Simulation summary

Mg2 Sn1 Te5 Zn2 [Imm2], in the Cd2SnZn2Te5 lattice; PBEsol (remark: without LO-TO splitting); top optical phonon 270 cm-1
hexagonal ZrO [P-62m]; HSE12 (remark: without LO-TO splitting); top optical phonon 541 cm-1
rock salt TiN [Fm-3m], +2% equibiaxial strain in (111), other strain components zero; PBEsol (remark: without LO-TO splitting); top optical phonon 496 cm-1
Ta2Pb [I4/mmm], -1.2% biaxial strain in the (110) plane; LDA (remark: without LO-TO splitting); top optical phonon 173 cm-1
Al1 Nb1 Pd2 [P4/mmm], at 8 GPa; PBEsol (remark: without LO-TO splitting); top optical phonon 340 cm-1
Be1 Se1 Te3 Zn3 [R3m]; r2SCAN (remark: without LO-TO splitting); top optical phonon 479 cm-1
Mo2 S1 Se2 Te3 W1 [Cm], +3% equibiaxial strain in (001), other strain components zero; rVV10 (remark: without LO-TO splitting); top optical phonon 337 cm-1
Ga2 Se1 Te2 [Imm2], +3% equibiaxial strain in (001), other strain components zero; PBEsol (remark: without LO-TO splitting); top optical phonon 252 cm-1